DFT results

Ba2MgB6O12 [R-3] by r²SCAN → D_calc 3.84 g/cm3, energy relative to competing phases -1 meV atom⁻¹, E_coh 6.53 eV per atom